| compound | space group | method | energy of formation [eV per atom] |
|---|---|---|---|
| Ge3SSeTe | P3m1, no. 156 | r2SCAN | -0.10 |
| TiPd3Si3Ge | Pm | PBE | -0.45 |